First-principles data

Sc4SiPS2 in Cccm
functional: DFT-PBEsol
formation energy from the elements: -1.60 eV atom⁻¹

MgY2SiSe6 in R-3
functional: DFT-PBEsol
formation energy from the elements: -1.17 eV atom⁻¹